Computed values

crystal  space group  system  method  remark  atomic volume [Å³/atom]
NbS3SeW  P3m1  (0001) in-plane biaxial strain of +2.4%  PBE+D3(BJ)  -  19.3
Ga2Al3P5  R3m  -  r2SCAN meta-GGA  -  20.4
AsNaTi  P4/nmm  -  revPBE  -  21.9
PdSeTe  P21/c  +0.8% strain applied along the [001] axis  DFT (PBE)  -  23.2
Pb3GeS4  P4/mmm  -  DFT (PBEsol)  -  24.2
HfO7TiY2  Cm  at 5 GPa  DFT (PBE)  -  12.4
Br3Y  C2/m  -  DFT-LDA  -  32.2
CdZn2Te3  Cm  Cm order with 44% unlike pairs  DFT (PBE)  -  31.7
Hf2O6SnSr  P4/mmm  -  DFT (PBEsol)  -  13.7
Ba3Al2SnO8  Cm  -  SevenNet-0 (machine-learned potential)  -  14.4
Co2AlPb2  P-3m1  +1% biaxial strain in the (0001) plane  MACE-MPA-0 (machine-learned potential)  doubtful: it relaxed to a cell whose proportions differ from the given one's by over 8%  21.1
Ba2YCu3O8  P4/mmm  +1% biaxial strain in the (001) plane  r2SCAN meta-GGA  -  12.5